{"compound": "amorphous InGaZnO4 of low density (5.24 g/cm³)", "system": "Zn atom (neighbours O at 1.94 and 1.96 Å; H at 1.75 Å; nearest metal Ga at 2.56 Å; 1.34 Å from the defect) at an O vacancy holding one H (charge -1; as H on metal; the missing O was bonded to 1 Ga and 2 Zn; nearest metals Zn at 1.3 Å, Zn at 1.6 Å, Ga at 1.7 Å, In at 3.1 Å and Zn at 3.5 Å)", "method": "r2SCAN ΔSCF", "remark": "not checked against measurements; a learned potential made the glass; metals trap two of the electrons, and in HSE06 such forms are almost never as stable as charge +1; without the cell's charged background, about 0.2 eV higher per unit of positive charge", "Zn 2p XPS binding energy shift vs. the mean over Zn atoms in the defect-free film [eV]": 0.07}